Simulation summary

| crystal | space group | theory | result |
|---|---|---|---|
| KGa | Pnma | r2SCAN | Ga 4s projected DOS at the Fermi level (states/eV per Ga atom) 0.016; Ga 4p projected DOS at the Fermi level (states/eV per Ga atom) 0.48 |
| TaRuRhIn | F4̄3m | r2SCAN | imaginary part of the dielectric constant due to interband transitions at 0.5 eV 32; imaginary part of the dielectric constant due to interband transitions at 0.75 eV 26; imaginary part of the dielectric constant due to interband transitions at 1 eV 19; imaginary part of the dielectric constant due to interband transitions at 1.25 eV 13; imaginary part of the dielectric constant due to interband transitions at 1.5 eV 17; imaginary part of the dielectric constant due to interband transitions at 2 eV 22 |
| double perovskite Sr₂AlNbO₆ | - | r2SCAN | formation energy relative to the convex hull 0.0 meV per atom; E_coh 6.36 eV/atom; density ρ 5.50 g/cc |
| Li2RuH6 | Immm | r2SCAN | r²SCAN bandgap excluding SOC 1.27 eV |
| MgAuIn₂ | Cmcm | r2SCAN | width of the hyperbolic region 0.00 eV; average interband ε₂ between 800 and 2500 nm 46 |
| Ag₂ZnPdF₆ | P2₁/c | HSE06 | calculated smallest direct gap 3.32 eV; calculated E_gap with SO coupling 3.24 eV |
| KLi2CeI6 | R3 | r2SCAN+U shifted to the HSE06 gap | absorption threshold for vertical transitions at α = 1 μm⁻¹ 4.64 eV; calculated onset–gap separation (E_onset − E_gap) 0.49 eV; absorption threshold for vertical transitions at α = 10 μm⁻¹ 5.55 eV; direct contribution to the absorption coefficient at 589 nm 0.00 per μm; ideal solar cell efficiency for a 0.5 μm thick absorber with direct absorption only 0.0 % |
| Zr₂CoAu | Amm2 | r2SCAN | mean Bader charge on zirconium atoms 1.54 e; mean Bader charge on cobalt atoms -1.23 e; mean Bader charge on gold atoms -1.85 e |